formula, case, method, remark, result
a-InGaZnO (In:Ga:Zn = 3:1:1), "O atom (neighbours Ga at 1.87 Å (which has 4 O), In at 2.19 Å (5 O), In at 2.26 Å (3 O), In at 2.29 Å (6 O); 2.47 Å from the defect) at an O vacancy with one H 2.7 Å away (charge -1; as H on metal; the missing O was bonded to 2 In and 1 Ga; the metals nearest to the vacant site are In at 1.5 Å, Ga at 1.7 Å, In at 2.9 Å, Zn at 3.2 Å and In at 3.3 Å)", LAK on r2SCAN geometries, "such values missed their lab check; a learned potential made the glass; metals trap two of the electrons, and in HSE06 such forms are almost never as stable as charge +1; includes a lasting rearrangement of the glass", ¹⁷O QCC (C_Q) 2.54 MHz; EFG tensor asymmetry 0.33
amorphous In-Ga mixed oxide with a molar In-to-Ga ratio of 1:1, "O atom (bonded to 2 In and 2 Ga at 1.88 to 2.26 Å), sample 8, generated by quenching, no defect introduced", LAK on r2SCAN geometries, such values missed their lab check; a learned potential made the glass, ¹⁷O QCC (C_Q) 2.17 MHz